Simulation summary

LDA run on Ta2WGe2Si4 (C222) finished: electronic DOS in a window of about ±0.2 eV centered on the Fermi energy = 0.237 states/eV per atom
PBEsol run on YZrAs2 (#166) finished: V/N = 21 Å3/atom
r2SCAN+D4 run on AlBNP (#25) finished: electronic DOS in a window of about ±0.2 eV centered on the Fermi energy = 0.147 states/eV per atom
PBEsol run on Sc4CuAgGa6 (#42) finished: heat of formation = -0.6 eV per atom
HSE06 run on Hf2CAs (#194) finished: V/N = 16 Å3/atom
SCAN+rVV10 run on Sr2PtCo3 (#166) (remark: doubtful: it includes the strain energy of another functional's geometry) finished: heat of formation = -0.1 eV per atom
PBEsol run on Zn2GeO4 (#65) finished: heat of formation = -1.5 eV per atom
HSE06 run on CaAg2Se2 (#164) finished: calculated Eg (direct) = 1.533 eV
HSE06 run on eta-Mn3N2, -1.5% biaxial strain in the (001) plane finished: calculated band gap = 0.0 eV
SCAN run on LaPd4Zn (#65), -4.5% biaxial strain in the (100) plane finished: electronic DOS in a window of about ±0.2 eV centered on the Fermi energy = 0.340 states/eV per atom
PET-MAD-S 1.6 (machine-learned potential) run on CuAlTe2 (I-42d) finished: heat of formation = -0.4 eV per atom
MACE-MPA-0 (machine-learned potential) run on SrO2 (#71) finished: wavenumber of the lowest-lying optical phonon at the Brillouin zone centre (negative if imaginary) = 184.4 1/cm
rVV10 run on Cu2Se (#12), on the lattice of Cu2Te (remark: without LO-TO splitting) finished: maximum zone-center phonon frequency (no LO-TO splitting) = 190 1/cm
r2SCAN run on tetragonal rutile SnO2, +1.5% shear strain between [100] and [001] finished: calculated band gap = 1.7 eV; vs measured: unstrained SnO2 (P42/mnm): band gap = 3.6 eV (bulk)
HSE06 run on TaW3 (#71), +2% biaxial strain in the (001) plane, other dimensions held (remark: without LO-TO splitting) finished: maximum zone-center phonon frequency (no LO-TO splitting) = 204 1/cm
HSE06 run on Ti2PtSi2 (#71) finished: calculated band gap = 0.0 eV
r2SCAN run on Bi4O7 (#2) finished: longest Bi bond length in the first coordination shell = 2.780 Å
PBEsol run on ordered Al0.5In0.5Sc (#63), on the lattice of MgSc2In finished: electronic DOS in a window of about ±0.2 eV centered on the Fermi energy = 0.630 states/eV per atom
r2SCAN run on PbCdSn2Te4 (C2/m) (remark: doubtful: the gap is so narrow that the bands may be crossed or inverted) finished: calculated band gap = 0.1 eV
PBEsol run on Nb2VAl3 (C2/m) finished: transverse sound velocity vt of the polycrystalline aggregate = 3.515 km s⁻¹, Debye temperature from elastic wave velocities = 468.2 K
PET-OMAD-S (machine-learned potential) run on γ-TiCu finished: wavenumber of the lowest-lying optical phonon at the Brillouin zone centre (negative if imaginary) = 176.1 1/cm
LDA run on Cu2HfAs2 (P-3m1) finished: heat of formation = -0.4 eV per atom
PBEsol+DMFT run on NiSi2 (#140) finished: largest long-lived d-shell local moment in the paramagnetic state = 0.041 μ_B, maximum instantaneous local moment of a d shell = 0.976 μ_B, quasiparticle mass enhancement 1/Z = 1.069
HISS run on WN (#186) (remark: doubtful: it includes the strain energy of another functional's geometry) finished: relative energy E_rel (reference: Cm structure) = 462.8 meV/atom
PET-MAD-S 1.6 (machine-learned potential) run on WTiRu6 (#187) finished: V/N = 14 Å3/atom
HSE06 run on SrLaAgSeTe2 (Cmcm) (remark: without LO-TO splitting) finished: maximum zone-center phonon frequency (no LO-TO splitting) = 151 1/cm
PET-OMat-S (machine-learned potential) run on ScCu2In3 (#191) finished: V/N = 20 Å3/atom
rVV10 run on Tl2O2ClI (#25) finished: electronic DOS in a window of about ±0.4 eV centered on the Fermi energy = 0.206 states/eV per atom
HSE06 run on CaNiPdSi2 (#119) finished: calculated band gap = 0.0 eV
GFN1-xTB (tight binding) run on ordered BeS0.2Te0.8 (#160), +2% biaxial strain in the (10-10) plane finished: V/N = 21 Å3/atom
r2SCAN+rVV10 run on K2SeSO5 (P1) (remark: doubtful) finished: average electron effective mass = 3.18 m_e
rev-vdW-DF2 run on Ba2FeTaO6 (Fm-3m) (remark: not the ground state) finished: largest local spin magnetic moment μ_spin = 3.966 μ_B